r²SCAN run on tetragonal Cu3 Sb1 Se4 in I-42m, tetragonal, -2.25% biaxial strain in the (110) plane, other dimensions held finished: density of states within about 0.2 eV of the Fermi level = 0.220 states/eV per atom, energy relative to the unstrained cell = 11.55 meV/atom, mean in-plane stress, positive in tension = -3.690 GPa
MACE-MPA-0 (machine-learned potential) run on Fe7Pd in Pmmm finished: volume = 12 Å³ per atom
MACE-MPA-0 (machine-learned potential) run on tetragonal Mo-Rh-Ni compound Mo2RhNi in P4/mmm, tetragonal finished: bulk modulus = 265 GPa
HSE06 run on Cs3K2AgSb2 in R-3m, -1.2% biaxial strain in the (10-10) plane finished: volume = 42 Å³ per atom
r²SCAN run on orthorhombic barium lead titanium oxide (BaPbTi2O6) in Amm2, orthorhombic finished: mean electron mass = 0.84 electron masses
PBEsol+D3 run on monoclinic Al1 I6 Sb1 in C2/m, monoclinic (remark: doubtful: it includes the strain energy of another functional's geometry) finished: energy of formation = -0.8 eV per atom
optB86b-vdW run on cubic Sc-Ru-Pd compound Sc2RuPd in Fm-3m, cubic finished: elastic constant C44 = 56.49 GPa, Poisson's ratio (Hill average) = 0.329, longitudinal speed of sound in a polycrystal = 5.375 km/s, transverse speed of sound in a polycrystal = 2.716 km/s, elastic Debye temperature = 354.2 K
TASK run on CH3F in P21/c (remark: doubtful) finished: hole mass (harmonic mean over directions) = 3.197 m_e
WC run on orthorhombic C1 Si6 Sn3 in Imm2, orthorhombic, -0.5% biaxial strain in the (001) plane (remark: doubtful: the k-mesh, or the interpolation on it, may be too coarse) finished: density of states within about 0.2 eV of the Fermi level = 0.131 states/eV per atom
r²SCAN run on cubic Pd-Pb compound Pd7Pb in Fm-3m, cubic, at 2 GPa finished: lattice constant a = 7.944 Å, density = 12.62 g/cm³, mean distance to the nearest neighbour = 2.809 Å, shortest distance from Pb to its first shell of neighbours = 2.809 Å, longest distance from Pb to its first shell of neighbours = 2.809 Å, change in volume = -1.174 %
r²SCAN run on orthorhombic Ni-Pt-Sn compound NiPtSn8 in C222, orthorhombic finished: density of states within about 0.2 eV of the Fermi level = 0.358 states/eV per atom
HISS run on Zn4NiAuGa2 in P4/mmm finished: density of states within about 0.2 eV of the Fermi level = 0.225 states/eV per atom